Calculated properties

With r²SCAN+rVV10, we obtain for amorphous germanium-arsenic-selenium (30 at.% Ge, 25 at.% As and 45 at.% Se) (remark: a learned potential made the glass) a mass density (ρ) of 4.565 g/cm^3, a Young's modulus E of 25.5 GPa, an average CN of 2.82, an average bond distance of 2.431 Å and a formation energy per atom (E_form) of -0.0921 eV per atom. Calculations on cobalt-boron-carbon metallic glass (69 at.% Co, 26 at.% B and 5 at.% C) with r2SCAN meta-GGA (remark: a learned potential made the glass) yield a mass density (ρ) of 8.044 g/cm^3, an average CN of 11.7, an average bond distance of 2.339 Å and a formation energy per atom (E_form) of 0.0536 eV per atom. With r²SCAN+rVV10, we obtain for a-(Si0.43Te0.57)O2 (remark: a learned potential made the glass) a mass density (ρ) of 4.346 g/cm^3, a Young's modulus E of 52.6 GPa, an average number of nearest neighbors per cation of 4.08, an average bond distance of 1.822 Å and a formation energy per atom (E_form) of -1.87 eV per atom. Calculations on a-Ta-Zr-Hf-O (cation ratio Ta:Zr:Hf = 50:30:20) with r²SCAN+rVV10 (remark: a learned potential made the glass) yield a mass density (ρ) of 7.587 g/cm^3, a Young's modulus E of 122 GPa, an average number of nearest neighbors per cation of 6.20, an average bond distance of 2.058 Å and a formation energy per atom (E_form) of -3.34 eV per atom. With r²SCAN+rVV10, we obtain for a-Zr-Ta-Si-Nb-O (cation ratio Zr:Ta:Si:Nb = 57:27:10:6) (remark: a learned potential made the glass) a mass density (ρ) of 5.801 g/cm^3, a Young's modulus E of 101 GPa, an average number of nearest neighbors per cation of 5.99, an average bond distance of 2.050 Å and a formation energy per atom (E_form) of -3.34 eV per atom. With r²SCAN+rVV10, we obtain for amorphous As32Se68 (remark: a learned potential made the glass) a mass density (ρ) of 4.348 g/cm^3, a Young's modulus E of 13.8 GPa, an average CN of 2.33, an average bond distance of 2.415 Å and a formation energy per atom (E_form) of -0.0147 eV per atom. With r²SCAN+rVV10, we obtain for a-Hf15.3La13.8Zr9.2O46.3N15.4 (remark: a learned potential made the glass) a mass density (ρ) of 7.295 g/cm^3, a Young's modulus E of 111 GPa, an average number of nearest neighbors per cation of 6.11, an average bond distance of 2.273 Å and a formation energy per atom (E_form) of -3.18 eV per atom. With r²SCAN+rVV10, we obtain for a-IGZO (Zn:In:Ga = 64:30:6) (remark: a learned potential made the glass) a mass density (ρ) of 5.915 g/cm^3, a Young's modulus E of 90.3 GPa, an average number of nearest neighbors per cation of 4.53, an average bond distance of 2.038 Å and a formation energy per atom (E_form) of -1.63 eV per atom. With r²SCAN+rVV10, we obtain for a-In-Hf-Si-Ge-O (cation ratio In:Hf:Si:Ge = 50:27:17:6) (remark: a learned potential made the glass) a mass density (ρ) of 6.699 g/cm^3, a Young's modulus E of 112 GPa, an average number of nearest neighbors per cation of 5.48, an average bond distance of 2.057 Å and a formation energy per atom (E_form) of -2.56 eV per atom. With r²SCAN+rVV10, we obtain for amorphous La54Zr32Si14 oxynitride with 43% N (remark: a learned potential made the glass) a mass density (ρ) of 5.661 g/cm^3, a Young's modulus E of 92.8 GPa, an average number of nearest neighbors per cation of 5.78, an average bond distance of 2.325 Å and a formation energy per atom (E_form) of -2.69 eV per atom. Calculations on amorphous Ge29Sb17Si13Se41 with a learned potential yield a mass density (ρ) of 4.453 g/cm^3, a total atom concentration of 34.47 atoms/nm³ and a mean coordination number (MCN) of 3.076. With r²SCAN+rVV10, we obtain for amorphous Si38B25Al21Ge16 oxide (remark: a learned potential made the glass) a mass density (ρ) of 2.551 g/cm^3, a Young's modulus E of 57.9 GPa, an average number of nearest neighbors per cation of 3.81, an average bond distance of 1.622 Å and a formation energy per atom (E_form) of -2.66 eV per atom. With a learned potential, we obtain for amorphous germanium-silicon-selenium (19 at.% Ge, 7 at.% Si and 74 at.% Se) a mass density (ρ) of 3.738 g/cm^3, a total atom concentration of 30.33 atoms/nm³ and a mean coordination number (MCN) of 2.524. Calculations on amorphous silicon-arsenic-tellurium-selenium (24 at.% Si, 30 at.% As, 26 at.% Te and 20 at.% Se) with r²SCAN+rVV10 (remark: a learned potential made the glass) yield a mass density (ρ) of 4.223 g/cm^3, a Young's modulus E of 19.2 GPa, an average CN of 2.80, an average bond distance of 2.458 Å and a formation energy per atom (E_form) of -0.0642 eV per atom. With r²SCAN+rVV10, we obtain for amorphous silicon-antimony-tellurium-selenium (43 at.% Si, 20 at.% Sb, 6 at.% Te and 31 at.% Se) (remark: a learned potential made the glass) a mass density (ρ) of 3.994 g/cm^3, a Young's modulus E of 31.3 GPa, an average CN of 3.08, an average bond distance of 2.464 Å and a formation energy per atom (E_form) of -0.0734 eV per atom. With r²SCAN+rVV10, we obtain for a-Al-Zr-O (cation ratio Al:Zr = 61:39) (remark: a learned potential made the glass) a mass density (ρ) of 4.255 g/cm^3, a Young's modulus E of 144 GPa, an average number of nearest neighbors per cation of 5.35, an average bond distance of 1.962 Å and a formation energy per atom (E_form) of -3.41 eV per atom. Calculations on a-Al-Si-Hf-O (cation ratio Al:Si:Hf = 64:24:12) with r²SCAN+rVV10 (remark: a learned potential made the glass) yield a mass density (ρ) of 3.900 g/cm^3, a Young's modulus E of 133 GPa, an average number of nearest neighbors per cation of 4.65, an average bond distance of 1.819 Å and a formation energy per atom (E_form) of -3.19 eV per atom. With r²SCAN+rVV10, we obtain for amorphous Si49Al29Mg22 oxide (remark: a learned potential made the glass) a mass density (ρ) of 2.649 g/cm^3, a Young's modulus E of 90.6 GPa, an average number of nearest neighbors per cation of 4.26, an average bond distance of 1.778 Å and a formation energy per atom (E_form) of -3.04 eV per atom. With r²SCAN+rVV10, we obtain for amorphous arsenic-antimony-tellurium (21 at.% As, 32 at.% Sb and 47 at.% Te) (remark: a learned potential made the glass) a mass density (ρ) of 5.810 g/cm^3, a Young's modulus E of 24.4 GPa, an average CN of 2.71, an average bond distance of 2.803 Å and a formation energy per atom (E_form) of 0.0487 eV per atom. Calculations on a-B-Si-Ba-P-O (cation ratio B:Si:Ba:P = 37:27:18:18) with r²SCAN+rVV10 (remark: a learned potential made the glass) yield a mass density (ρ) of 3.002 g/cm^3, a Young's modulus E of 46.4 GPa, an average number of nearest neighbors per cation of 4.47, an average bond distance of 1.949 Å and a formation energy per atom (E_form) of -2.79 eV per atom. With r²SCAN+rVV10, we obtain for amorphous In/Si-doped ZnO (11 cation % In and 10 cation % Si) (remark: a learned potential made the glass) a mass density (ρ) of 5.330 g/cm^3, a Young's modulus E of 84.9 GPa, an average number of nearest neighbors per cation of 4.23, an average bond distance of 1.970 Å and a formation energy per atom (E_form) of -1.77 eV per atom. With r²SCAN+rVV10, we obtain for a-Zr-Hf-Al-O (cation ratio Zr:Hf:Al = 57:32:11) (remark: a learned potential made the glass) a mass density (ρ) of 6.590 g/cm^3, a Young's modulus E of 146 GPa, an average number of nearest neighbors per cation of 6.25, an average bond distance of 2.094 Å and a formation energy per atom (E_form) of -3.64 eV per atom. With r²SCAN+rVV10, we obtain for amorphous silicon-tellurium (28 at.% Si and 72 at.% Te) (remark: a learned potential made the glass) a mass density (ρ) of 4.546 g/cm^3, a Young's modulus E of 15.3 GPa, an average CN of 2.57 and a formation energy per atom (E_form) of 0.0227 eV per atom. With r2SCAN meta-GGA, we obtain for tungsten-platinum-cobalt-boron metallic glass (54 at.% W, 24 at.% Pt, 17 at.% Co and 5 at.% B) (remark: a learned potential made the glass) a mass density (ρ) of 17.69 g/cm^3, an average CN of 12.1, an average bond distance of 2.738 Å and a formation energy per atom (E_form) of 0.156 eV per atom.